fluorite-type NiSi2, +0.75% biaxial strain parallel to (001)
functional: MACE-MPA-0 (machine-learned potential)
lowest optical phonon at the zone centre (negative if imaginary): 257.1 cm⁻¹

wurtzite InN [P63mc], +0.75% uniaxial strain along [1-100]
functional: r²SCAN
lowest optical phonon at the zone centre (negative if imaginary): 86.90 cm⁻¹

V2F [Fmmm], lattice fixed to that of Ta2F
functional: PET-MAD-S 1.6 (machine-learned potential)
lowest optical phonon at the zone centre (negative if imaginary): 127.8 cm⁻¹

GeSi3 [Pmn21], -1.5% biaxial strain in the (001) plane
functional: GFN1-xTB (tight binding)
lowest optical phonon at the zone centre (negative if imaginary): 79.38 cm⁻¹

Cs2RbYCl6 [Fm-3m]
functional: GGA-PBE
lowest optical phonon at the zone centre (negative if imaginary): -46.51 cm⁻¹
mean electronic relative permittivity: 2.468
long-wavelength refractive index (mean over directions): 1.571
birefringence (extraordinary less ordinary index): 0.000

ordered Cd0.5Zn0.5Te [P-4m2], -2% biaxial strain parallel to (001)
functional: GGA-PBE
lowest optical phonon at the zone centre (negative if imaginary): 43.70 cm⁻¹

fluorite-type CoSi2 [Fm-3m], at 12 GPa
functional: GFN1-xTB (tight binding)
lowest optical phonon at the zone centre (negative if imaginary): 368.5 cm⁻¹

L10 FeNi
functional: PET-OMat-S (machine-learned potential)
lowest optical phonon at the zone centre (negative if imaginary): 203.3 cm⁻¹